Interstitial Mg diffusion in IrO2 in P4_2/mnm was studied in optB86b-vdW on r²SCAN geometries (remark: not checked against measurements; a structure wasn't relaxed in its final electronic state), where its solution energy at the highest saddle (against bulk Mg) equals -0.44 eV.
Within DFT (LDA), vacancy-compensated Sc-doped ZrO2 (monoclinic, P21/c) with 12.5% Sc on cation sites and 3.12% vacancies on O sites (epitaxially strained to the (111) plane of the polar phase at +2% biaxial strain, in its own lowest-energy orientation, single Zr28Sc4O62 SQS) (remark: not checked against measurements) is found to have a mean static permittivity (at fixed strain) of 20.3, a static permittivity normal to the film (at fixed strain, with its long axis at about 55° to the film's normal, its twofold axis at about 55° to the film's normal and the normal within its obtuse angle) of 21.2, a mean optical permittivity of 5.35, a lowest principal static permittivity (at fixed strain) of 18.1, a middle principal static permittivity (at fixed strain) of 21.3 and a highest principal static permittivity (at fixed strain) of 21.6.
The In_Ga–V_Ga complex in hexagonal GaN (charge -2, spin 1/2, about Cs symmetry, nucleus: Ga with 4 N at 1.94 to 1.95 Å, 4.4 Å from the atom with the most spin, mean of 2 alike) was studied in PBEsol on HSE06 geometries (remark: rough, as it's sensitive to the k-mesh; the isotropic part lacks core polarization), where its isotropic ⁶⁹Ga hyperfine coupling a equals -7.29 MHz and its axial ⁶⁹Ga hyperfine coupling b (A∥ = a + 2b) equals 0.92 MHz.
The band of the N-H stretch of NH bonded to two Si (one mode per cell) at the reacting site after the step N-H* + HfI4 → N-HfI3* + HI on β-Si3N4(0001) with 6.0 NH2 and 6.0 NH per nm² (1.5 nm² cell) was studied in DFT-PBEsol (remark: not checked against measurements; the product may have lower forms), where its infrared intensity (per cell, field normal to the surface) equals 2.6 km/mol.
Within rev-vdW-DF2, an ordered monolayer of the carboxylic acid C12H22O2 (R-COOH → RCOO* + ½ H2, R = undec-10-enyl) on (110) face of bare tantalum (3.72 molecules/nm², 2 per cell) (remark: this kind of calculation missed its lab check; such changes were mostly too negative; a carboxylate has bent over, and binds through its carbon too) is found to have a change in work function on coating of -1.12 eV.
The Mg_In–V_In complex in bixbyite In2O3 in Ia-3 (first In site 6-coordinate by O, mean 2.18 Å, second In site 6-coordinate by O, mean 2.19 Å, spin-only moments 0 μB (charge -2) and 1 μB (charge -3), charge -2 in a higher-lying local minimum) was studied in hybrid DFT (HSE06) (remark: one charge is never the lowest (negative U); a lower electronic state was found; the pair isn't bound at some charges; such values missed their lab check), where its relaxation energy (charge -2, from the geometry of charge -3) equals 2.50 eV.
Within DFT (LDA), HfO2:C in the monoclinic P21/c phase, C on 3.12% of the anion sublattice, compensating V_O on 3.12% of sites (unstrained Hf32C2O60 supercell) (remark: not checked against measurements) is found to have a shortest edge of the pseudocubic cell of 5.077 Å, a middle edge of the pseudocubic cell of 5.134 Å and a longest edge of the pseudocubic cell of 5.252 Å.
Within PBEsol at r²SCAN's lattice, the Na_Zn–Si_Zn complex in zincite (ZnO) (charge state +1, C1 symmetry) is found to have a mean distance from Si to 4 O neighbours (for the defect's Si) of 1.670 Å.
The B_Mg–Sc_Mg complex in rock-salt MgO (charge +1, spin 1/2, about Cs symmetry, nucleus: Sc with 6 O at 2.04 to 2.19 Å, part of the defect, 3.45 Å from the atom with the most spin) was studied in r²SCAN on HSE06 geometries, where its net spin on the atom (in its Voronoi cell) equals -0.002 electrons.
A freestanding 0.46-nm-diameter nanowire oriented along the [110] direction of PtAl2 in Fm-3m (4-atom Al3Pt repeat unit) was studied in DFT (r2SCAN), where its mean change in bond length on relaxing from the ideal cut equals -5.7 % and its largest distance between nuclei across the wire equals 3.5 Å.
a single Ag adatom on bare CoSi2(111), ending in a Si-Co-Si trilayer was studied in r²SCAN+rVV10, where its distance to the nearest Si atom (at its lowest site) equals 2.54 Å, its height above the clean surface's outermost atom (at its lowest site) equals 1.19 Å, its Bader charge (at its lowest site) equals 0.03 e and its magnitude of its Hirshfeld spin moment (at its lowest site) equals 0.00 μB.
The reaction Sc(Me2amd)2* + H(Me2amd)(g) → Sc(Me2amd)3* + H* (on O) (Me2amd = N,N'-dimethylacetamidinate) at a top Sc atom (originally bonded to 5 O) on adsorbate-free Sc2O3(111) (bixbyite) (in-plane supercell area: 1.67 nm2) was studied in r²SCAN+rVV10 (remark: not checked against measurements; a state may be metastable), where its reaction energy of the ligand's uptake equals -0.18 eV.